Computed values

crystal; space group; theory; result
rhombohedral Ca2Y2Zn3; No. 166; r2SCAN meta-GGA; enthalpy of formation -0.23 eV atom⁻¹
tetragonal CdF6LiPd; No. 102; r2SCAN shifted to the HSE06 gap; "n(E ⊥ c) at 589 nm 1.70; c-axis refractive index at 589 nm 1.72"
hexagonal BaO4Pb3; No. 190; r2SCAN meta-GGA; "conduction-band effective mass parallel to the ab plane 0.30 m_e; effective electron mass in the c direction 0.74 m_e"
Bi6SnTe10; R-3m; r2SCAN+rVV10; "Bader partial charge averaged over Bi sites 0.77 e; Bader partial charge averaged over Sn sites 0.72 e; Bader partial charge averaged over Te sites -0.53 e"